Calculated properties

[CCSD(T)//ωB97X-D3(BJ)] the gas-phase dissociative electron attachment e⁻ + Ta(vinyl)F4 → Ta(vinyl)F3 + F⁻ (remark: not checked against measurements): thermochemical threshold at 0 K = 2.78 eV
[r2SCAN meta-GGA] Ir (Fm-3m), Sc diffusion by exchange with a vacancy, substitutional on the Ir site, paired with V_Ir: net atomic charge of Sc from Bader analysis, lowest-energy state = 1.63 e, μ(Sc) in the lowest-energy state = 0 Bohr magnetons, relaxation volume Ω_rel of the lowest-energy state = -1.7 Å³, nearest scandium-iridium separation in the lowest-energy state = 2.69 angstrom
[r2SCAN+rVV10] restructured, hydroxylated tetragonal-phase SrTiO3(001) slab, SrO-terminated, with OH bridging pairs of Sr and lattice OH, with 5.0 HF per square nanometre adsorbed, periodic surface cell, 1.21 nm² in area (remark: a rebuilt layer, which a real surface needn't reach): broken backbonds per supercell = 2
[GGA-PBEsol] isolated O adatom on Pd(100) (remark: not checked against measurements): atomic adsorption energy with respect to the isolated atom (negative means binding) = -4.823 eV
[HSE06 hybrid DFT] θ-Al2O3, Mg at the Al position, charge 0, spin 1/2, on the Al site with 6 O at a mean 1.93 Å, about C1 symmetry, nucleus: O with 2 Al at 1.83 to 1.96 Å and 1 Mg at 2.12 Å, with the most spin (remark: HSE06, which gave the structure, may spread the hole too far): site-projected net spin of p character (PAW sphere) = 0.641 electrons
[RPBE//r2SCAN+rVV10] fluorinated (-111) facet of m-HfO2 carrying 18.3 F per square nanometre, ligand transfer F* + SnCl2 → Cl* + SnFCl, which hands Cl to a top Hf atom (originally bonded to 5 F and 3 O), periodic surface cell, 1.31 nm² in area (remark: not checked against measurements; the starting site has a lower form; the surface is metastable, as it has a lower form): adsorption energy E_ads prior to reaction, with negative values for exothermic adsorption = 0.23 eV, overall reaction energy for the lowest-energy surface structure found, separated reactants to separated products = 0.79 eV
[r2SCAN+rVV10] GaN:Li,Ti (4.17 and 8.33 cat%, respectively), layered hexagonal structure with the layers fixed flat, σ = 0, single SQS configuration, Ga42Ti4Li2N48: V per cation = 22.12 Å³, c/a axial ratio = 1.394
[rev-vdW-DF2] Rh(CH2CHCHCH2)/Rh(100): net atoms-in-molecules (AIM) charge of the adsorbate = -0.03 e, work-function difference between the surface with and without the adsorbate, one adsorbate per 1.16 nm² = -0.74 eV, wavenumber of the stiffest harmonic adsorbate mode = 3087 cm-1
[GGA-PBEsol] (101)-oriented alpha-cristobalite SiO2 with 4.9 Q3 Si-OH surface sites per nm², band of the N-H stretch of NH bonded to Mo and N (mixed with the symmetric N-H stretch of weakly hydrogen-bonded NH2 bonded to N; one mode per cell) at the reacting site after the step O-MoCl4* + N2H4 → O-MoCl3(NHNH2)* + HCl (earlier: MoCl5 binds at O-H and loses Cl as HCl), computational cell 1.6 nm² in area (remark: the product may have lower forms): ⟨d⟩ of the stretching bonds = 1.032 angstrom
[r2SCAN meta-GGA] a-GaZnO (Ga:Zn = 1:2), Ga atom (bonded to 4 O; 2.61 Å from the defect) at interstitial H (charge -1; as a hydroxyl; nearest metals Zn at 2.4 Å, Ga at 2.6 Å, Zn at 2.6 Å, Ga at 2.6 Å and Zn at 3.0 Å) (remark: such values missed their lab check; a learned potential made the glass; metals trap two of the electrons, and in HSE06 such forms are almost never as stable as charge +1): ⁷¹Ga quadrupole coupling constant (C_Q) = 15.3 MHz, asymmetry ηQ of the quadrupole coupling tensor = 0.48
[HSE06 on r2SCAN geometries] In-Ga-Zn oxide (amorphous, 1:4:1 metal atomic ratio), O atom (bonded to 3 Ga; 3.63 Å from the defect) at an O vacancy holding one H (charge -1; as H on metal; the missing O was bonded to 2 Ga and 1 Zn; nearest metals Zn at 1.6 Å, Ga at 1.7 Å, Ga at 1.9 Å, Ga at 3.2 Å and Ga at 3.2 Å) (remark: such values missed their lab check; a learned potential made the glass; metals trap two of the electrons, and in HSE06 such forms are almost never as stable as charge +1): ¹⁷O C_Q = 5.44 MHz
[optB88-vdW//rev-vdW-DF2] the reaction Ru(cod)(CO)3* → Ru(cod)(CO)2* + CO* on Ru(0001) precovered with 7.5 CO per nm², 1.59 nm² cell, cod: 1,5-cyclooctadiene (remark: the same calculation in rev-vdW-DF2 missed its lab check on clean surfaces' barriers; a ligand is bound by another atom than usual; the top lies below the separated reactants or products): intrinsic activation energy of the surface step, from the adsorbed reactant = -0.01 eV
[r2SCAN+rVV10] isolated Mn adatom on Al(111) at an A step (square microfacet) (remark: the adatom is metastable, as it's lower once it enters or rearranges the surface): distance to the closest Al atom at the foot of the step = 2.63 angstrom, absolute value of the Hirshfeld magnetic moment at the step's foot = 4.29 Bohr magnetons
[HSE06 hybrid DFT] zinc blende GaAs (F-43m), H interstitial defect complexed with O at the As position, total spin moment of 1 μB in the +1 charge state and 0 μB in the 0 charge state, with a metastable structure in the 0 charge state (remark: one charge is never the lowest (negative U); it has rearranged away from the named sites): (0/+) donor level above the valence band = 0.48 eV, (0/+) donor level below the conduction band = 0.87 eV
[r2SCAN meta-GGA] cubic Y2O3 (Ia-3), Sb at the Y position, Y site, CN = 6 (O), d_avg = 2.28 Å, M = 1 μB (q = +1), 0 μB (q = 0) (remark: one charge is never the lowest (negative U); such energies were too low in their lab check): vertical luminescence energy for conduction-band electron capture, initial defect charge +1 = 1.39 eV, vertical excitation energy from the defect level to the CBM, initial charge state 0 = 3.95 eV
[HSE06 hybrid DFT] In_Hf defect near the interface between amorphous HfO2 and the amorphous In2O3 beneath it, 2.2 Å from interface 1 in a-HfO2, coordinated by 6 O (remark: one site in one model; a metastable level; this method missed its lab check; includes rebonding): unrelaxed trap level (0 → -1, initial-state geometry) above the valence band top of amorphous In2O3 = 2.75 eV, energy gained by relaxing the defect in charge state -1 from the geometry of charge state 0 = 1.67 eV, mass-weighted structural difference between the equilibrium geometries in charge states 0 and -1 = 8.6 amu^½ Å
[HSE06 on r2SCAN geometries] a-InZnO (In:Zn = 5:1), H atom (of a hydroxyl; nearest O at 0.994 and 1.79 Å; its O has Zn at 2.07 Å (which has 4 O), In at 2.14 Å (5 O)) at interstitial H (charge -1; as a hydroxyl; nearest metals Zn at 2.5 Å, In at 2.6 Å, In at 2.9 Å, In at 2.9 Å and In at 3.0 Å) (remark: such values missed their lab check, which had only other elements; a learned potential made the glass; it may ionize in a larger cell; metals trap two of the electrons, and in HSE06 such forms are almost never as stable as charge +1): electric quadrupole coupling constant C_Q of the ²H nucleus = 0.212 MHz, asymmetry ηQ of the quadrupole coupling tensor = 0.08
[DFT-LDA] monoclinic (P21/c) ZrO2 with Y on 3.12% of the cation sites and H on 1.56% of the anion sites, stress-free, one quasi-random Zr31YO63H cell (remark: not checked against measurements): smallest pseudocubic lattice constant = 5.096 angstrom, pseudocubic lattice parameter bpc, with apc ≤ bpc ≤ cpc = 5.181 angstrom, longest cell edge in the pseudocubic setting = 5.251 angstrom
[r2SCAN meta-GGA] a-InZnO (In:Zn = 1:2), Zn atom (bonded to 6 O at 2.00 to 2.36 Å), pristine, quenched model 3 (remark: such values missed their lab check; a learned potential made the glass; the sign means little, as η is near 1): ⁶⁷Zn NMR quadrupolar coupling parameter C_Q = 10.2 MHz, asymmetry ηQ of the quadrupole coupling tensor = 0.95
[r2SCAN-D4/SMD//B3LYP-D4] Zr–O bond-breaking reaction in the etching of ZrO2 by aqueous HF2⁻ with NH4⁺, modeled by the Zr(OH)3-OZr(OH)3 cluster, 3 additional explicit water molecules, 1 M preassociated etchant, incoming ligand binds to the metal first (remark: this method missed its lab check; the change with temperature is unreliable; the metal has fewer neighbors than in many solids, so may react far more easily than its film; the metal may hold too few waters; ωB97M-V's barriers on metals are below measured ones; forms with a further bridge, which can be much lower, were left out): log₁₀(k_TST/s⁻¹) per bond (80 °C, [preassociated etchant] = 1 M) = 6.4
[harmonic transition-state theory on rev-vdW-DF2] dissociation of adsorbed CH2C into CHC* and H* on Al-terminated Ni2Al3(10-11) (remark: this method missed its lab check on barriers): log10(kf/s⁻¹) at 200 °C = -2.3, log10(kf/s⁻¹) at 300 °C = 0.4, log10(kf/s⁻¹) at 400 °C = 2.4, log10 of the reverse rate constant in s⁻¹ at 300 °C, per site at unit coverages = 4.2
[LAK ΔSCF on r2SCAN geometries] Mo(110)/a-Al2O3/Mo(110) MIM structure with 6.2 added oxygen atoms per nm², added Cl atom (bonded to 2 Al at 2.22 to 2.49 Å and 1 Mo at 2.48 Å; 2.2 Å into the amorphous Al2O3 from the electrode's outer plane) at interstitial Cl (2.2 Å into the amorphous Al2O3 from the electrode's outer plane) in a stack (remark: atoms' shifts narrowly missed their lab check; one small model of the interface; the stack has a lower, rebuilt form; includes a wider rearrangement of the stack; the oxide's binding energies are probably too high): Fermi-level-referenced Cl 2p3/2 binding energy (calibrated with one measured line) = 199.89 eV
[r2SCAN+rVV10] bare TiN film surface, (100) orientation, reaction Ti(OiPr)4 → Ti(OiPr)3* + OiPr* (dissociative adsorption), slab model with a 1.16 nm² lateral cell (remark: a structure isn't fully relaxed; crowded by its periodic images): TS bond length of the Ti–O bond that is cleaved = 3.79 angstrom, lower bound on the magnitude of the imaginary frequency at the transition state = 48 cm-1
[RPBE//rev-vdW-DF2] decomposition of HCN* to CN* + H* on the Al/Co termination of CoAl(110) in the presence of preadsorbed aluminum (14.3 atoms/nm²), slab area 0.91 × 10⁻¹⁴ cm² per cell: intrinsic activation energy of the surface step, from the adsorbed reactant = 1.30 eV, transition-state energy relative to the separately adsorbed products = 1.75 eV, transition-state level on the energy profile, with the gas-phase reactant as zero = 0.31 eV, transition-state energy relative to that on the clean surface, both referenced to the gas phase = 0.90 eV